## HfGe₄SiN₈ (R3m, No. 160), neutral missing Ge atom (VGe) (4-fold site), 28-atom simulation cell
r2SCAN meta-GGA results
largest on-site spin moment: 0.634 μ_B

## zircon-type gadolinium vanadate
DFT (PBEsol) results
largest on-site spin moment: 6.876 μ_B

## Sr₄MoAlO₈ (Cmmm, No. 65), neutral missing Sr atom (VSr) (site 1 of 2), 28-atom simulation cell
r2SCAN+D3(BJ) results
remark: doubtful: differences from other cells or methods may come from unequal k-meshes, smearings or other settings
largest on-site spin moment: 0.000 μ_B

## (11-20)-oriented RbCrSe₂ surface (R-3m, No. 166), d_slab = 7.6 Å
HSE06 hybrid DFT results
largest on-site spin moment: 3.306 μ_B